low-density amorphous InGaZnO4 (5.53 g/cm³), In atom (neighbours O at 2.07, 2.09, 2.28, 2.37 and 2.37 Å; nearest metal Zn at 3.14 Å; 2.11 Å from the defect) with the most spin in its sphere at an O vacancy (charge +1; the missing O was bonded to 2 In and 1 Zn; nearest metals In at 2.1 Å, In at 2.1 Å, Zn at 2.7 Å, Zn at 3.6 Å and Zn at 3.7 Å)
functional: HSE06 on r2SCAN geometries
remark: a learned potential made the glass; it may ionize in a larger cell; this form is never the stable one in HSE06
net s spin on the atom (in its PAW sphere): 0.094 electrons
net p spin on the atom (in its PAW sphere): 0.046 electrons
net d spin on the atom (in its PAW sphere): 0.005 electrons